| Crystal | Symmetry | Method | Highest polar LO phonon frequency [cm^-1] |
|---|---|---|---|
| hexagonal LaCl3 | P63/m | r2SCAN and r2SCAN+rVV10 | 255 |
| low-cristobalite gallium(III) phosphate | - | r²SCAN | 1209 |
| triclinic Er2(C2O4)(HPO3)2·4H2O | P-1 | r²SCAN | 3700 |
| BiCuOSe | P4/nmm | r²SCAN | 494 |
| hexagonal trirubidium arsenide | P63/mmc | r2SCAN and r2SCAN+rVV10 | 124 |
| Na5Zr2F13 | C2/m | r²SCAN | 599 |
| tetragonal Cu6TaVSe8 | P-4m2 | r²SCAN | 354 |
| monoclinic molybdic oxide | Pc | r2SCAN and r2SCAN+rVV10 | 1022 |
| triclinic SrAg2SiSeS3 | P1 | r²SCAN | 536 |
| monoclinic K2VO2(PO4) | P21/c | r²SCAN | 1211 |
| hexagonal molybdenum(IV) sulfide | P-6m2 | r2SCAN and r2SCAN+rVV10 | 473 |
| triclinic SrAg2SiSe3S | P1 | r2SCAN and r2SCAN+rVV10 | 519 |
| rhombohedral Mg2InVO6 | R3 | r²SCAN | 772 |
| orthorhombic Sr3CaS4 | Cmmm | r2SCAN and r2SCAN+rVV10 | 310 |
| tetragonal iron(III) tellurate | P42/mnm | r2SCAN+U and HSE06 | 774 |
| Na3Ca3GaP4 | P63mc | r²SCAN | 359 |
| NiAs2O4 | P42/mbc | r2SCAN+U and HSE06 | 800 |
| orthorhombic RbPbPS4 | P212121 | r2SCAN and r2SCAN+rVV10 | 587 |
| Ga2Se3 | I41md | r2SCAN and r2SCAN+rVV10 | 315 |
| monoclinic Y2NiPdO6 | P21/c | r2SCAN+U and HSE06 | 668 |
| rhombohedral SrAl2As2O7 | R32 | r²SCAN | 1087 |
| Sr(OH)Br | C2/m | r²SCAN | 3793 |
| tetragonal Ba5Gd8Zn4O21 | I4/m | r2SCAN and HSE06 | 588 |
| rhombohedral NaCd4P3 | R-3m | r²SCAN | 303 |
| ZnInGaTe2Se2 | C2 | r2SCAN and r2SCAN+rVV10 | 250 |
| layered Li2MnO3 | - | r2SCAN+U and HSE06 | 746 |
| tetragonal gadolinium orthovanadate | I41/a | r2SCAN and HSE06 | 928 |
| monoclinic Bi3AuO6 | P2/m | r²SCAN | 611 |
| monoclinic Li5AlS4 | P21/m | r²SCAN | 518 |
| hexagonal NaBaBi | P-62m | r2SCAN and r2SCAN+rVV10 | 159 |
| SrCa3Ge2 | Pmc21 | r²SCAN | 225 |
| orthorhombic aluminium oxide | Pbcn | r²SCAN | 901 |